Calculated properties

Formula & System & Functional & Remark & pre-modification mean ICOHP of intact back-bonds to F and O at surface Zr sites that receive 2 added F [eV] & Mean ICOHP of the retained back-bonds between surface Zr bound to 2 newly introduced F and its F and O neighbours, following modification [eV] \\
\hline
F-modified m-ZrO$_{2}$(001) with 7.5 nm⁻² bridge-bonded F, after 2:1 F-for-O substitution of 5.6 O nm⁻² & 1.07 nm² surface cell & r2SCAN+rVV10 & from a provisional projection & -3.66 & -3.87 \\